DFT results

We ran PW6B95-D3(BJ)//ωB97X-D3(BJ) on the reactant complex of the gas-phase silylation NbF5 + SiH2Cl2 → Nb(SiHCl2)F4 + HF (singlet) (remark: not checked against measurements) and found that its relative enthalpy at 298 K (vs. separated reactants) is -24.5 kJ/mol. We ran PW6B95-D3(BJ)//ωB97X-D3(BJ) on an intermediate of the gas-phase oxidative addition Ir(MeCp) + CH4 → IrH(MeCp)(CH3) (triplet, with both the old and the new bonds) (remark: not checked against measurements; strong spin-orbit coupling is left out) and found that its relative enthalpy at 298 K (vs. separated reactants) is -71.2 kJ/mol. When an intermediate of the gas-phase ligand exchange Pt(MeCp)(CH3)3 + Al(CH3)2Cl → Pt(MeCp)(CH3)2Cl + Al(CH3)3 (singlet, with both the old and the new bonds) is calculated with PBE0-D3(BJ)//ωB97X-D3(BJ) (remark: not checked against measurements), the relative enthalpy at 298 K (vs. separated reactants) is 30.2 kJ/mol. We ran PBE0-D3(BJ)//ωB97X-D3(BJ) on the product complex for the gas-phase abstraction reaction WOF4 + H → WOF3 + HF (doublet) (remark: not checked against measurements; strong spin-orbit coupling is left out) and found that its relative enthalpy at 298 K (vs. separated reactants) is -65.2 kJ/mol. When an intermediate of the gas-phase ligand exchange Sc(MeCp)3 + AlH3 → ScH(MeCp)2 + AlH2(MeCp) (singlet, with both the old and the new bonds) is calculated with PW6B95-D3(BJ)//ωB97X-D3(BJ) (remark: not checked against measurements), the relative enthalpy at 298 K (vs. separated reactants) is -130.5 kJ/mol. When the entrance-channel complex of the gas-phase MoCl5 + B(OH)(OSiH3)2 → Mo(OB(OSiH3)2)Cl4 + HCl reaction (doublet; second reactant: a molecular model of boron's hydroxyl; surface modeled: silica) is calculated with PW6B95-D3(BJ)//ωB97X-D3(BJ) (remark: not checked against measurements), the relative enthalpy at 298 K (vs. separated reactants) is -48.0 kJ/mol. When the reactant complex of the gas-phase reaction HfCp2Cl2 + SiF(OH)(OSiH3)2 → Hf(OSiF(OSiH3)2)Cp2Cl + HCl (singlet; second reactant: a molecular model of a silanol beside a fluoride; surface modeled: silica) is calculated with PW6B95-D3(BJ)//ωB97X-D3(BJ) (remark: not checked against measurements), the relative enthalpy at 298 K (vs. separated reactants) is -44.6 kJ/mol. We ran ωB97M-V//ωB97X-D3(BJ) on the pre-reaction adduct of HfI4 with the OSiH2OSiH2OSiH2 ring en route to Hf(OSiH2OSiH2OSiH2I)I3 in the gas phase (singlet; second reactant: a molecular model of a siloxane ring of three Si; surface modeled: silica) (remark: not checked against measurements) and found that its relative enthalpy at 298 K (vs. separated reactants) is -35.9 kJ/mol. When the precursor complex in the gas-phase ligand metathesis of MoO2F2 with Zn(C2H5)2 giving MoO2(C2H5)F and Zn(C2H5)F (singlet) is calculated with PBE0-D3(BJ)//ωB97X-D3(BJ) (remark: not checked against measurements), the relative enthalpy at 298 K (vs. separated reactants) is -14.5 kJ/mol. We ran PBE0-D3(BJ)//ωB97X-D3(BJ) on the pre-reactive complex in the gas-phase reaction of TaF5 with (CH3)3CNH2 forming Ta((CH3)3CNH)F4 and HF (singlet) (remark: not checked against measurements) and found that its relative enthalpy at 298 K (vs. separated reactants) is -139.9 kJ/mol. When an intermediate of the gas-phase reaction HN(CH3)2 + Si(OCH3)(OSiH3)3 → CH3OH + Si(OSiH3)3(N(CH3)2) (singlet, whose only reacting bonds are the old H-N and the new Si-N; second reactant: a molecular model of a methoxy group; surface modeled: silica) is calculated with ωB97M-V//ωB97X-D3(BJ) (remark: not checked against measurements), the relative enthalpy at 298 K (vs. separated reactants) is 69.1 kJ/mol. We ran ωB97M-V//ωB97X-D3(BJ) on the product complex of the gas-phase protolysis WOF4 + HI → WOF3I + HF (singlet) (remark: not checked against measurements) and found that its relative enthalpy at 298 K (vs. separated reactants) is 8.0 kJ/mol.